DFT results

crystal & symmetry & method & remark & effective mass of electrons [m_0] \\
\hline
trigonal NiPt3O8 (nickel platinum oxide) & P-3m1 & rev-vdW-DF2 & - & 1.82 \\
hexagonal NaNbO2 (sodium niobium oxide) & P-6m2 & HISS+SOC & - & 0.91 \\
monoclinic C10H24P2O4 & C2/m & r2SCAN+D3(BJ) & doubtful: the cell isn't fully relaxed & 1.98 \\
trigonal MgCdZn4Te6 (magnesium cadmium zinc telluride) & P3m1 & r2SCAN meta-GGA & - & 0.12 \\